First-principles data

1. tetragonal yttrium copper germanide (YCu2Ge2) (I4/mmm, tetragonal): r²SCAN, at 300 K with vibrations mean atomic volume at T = 300 K (r²SCAN, lattice vibrations included) 16.91 Å³ per atom
2. orthorhombic barium palladium silicide (Ba2PdSi3) (Fmmm, orthorhombic): r2SCAN meta-GGA rigidity modulus 35 GPa, Young's modulus 88 GPa